Simulation summary

Task: estimate the r²SCAN result for the (100) surface of K$_8$HfMo$_6$O$_{24}$ (#14).
Answer: cation-site H$_2$O adsorption energy -0.76 eV, cation-site NH$_3$ adsorption energy -0.52 eV and relative energy of adsorption ΔE$_{ad}$(H$_2$O) − ΔE$_{ad}$(NH$_3$) at a surface metal or metalloid ion -0.24 eV